Task: estimate the HSE result for the (C_O + V_O) complex in baddeleyite (zirconia) (charge +1, spin 1/2, on the O site with 4 Zr at a mean 2.21 Å and the O site with 3 Zr at a mean 2.09 Å, about C1 symmetry, nucleus: Zr with 6 O at 2.06 to 2.32 Å and 1 C at 2.39 Å, 2.39 Å from the atom with the most spin) (remark: this charge is never the stable one; the isotropic part is numerically unsure by about 3 MHz; the isotropic part lacks core polarization).
Answer: a_iso(⁹¹Zr) -19.1 MHz